compound; space group; system; theory; remark; ⁹¹Zr isotropic hyperfine coupling constant [MHz]
monoclinic zirconium(IV) oxide; #14; (Cl_O–F_i) defect complex, charge -1, spin 1/2, on the O site with 3 Zr at a mean 2.09 Å, about C1 symmetry, nucleus: Zr with 7 O at 2.04 to 2.35 Å and 1 Cl at 3.26 Å, 4.01 Å from the atom with the most spin; DD-PBE0 on HSE06 geometries; "hardly checked against measurements for such a metal; much of the isotropic part may be the PAW potential's error; the isotropic part is numerically unsure by about 3 MHz; the orbital term is left out, and may be large; the isotropic part lacks core polarization"; 4.07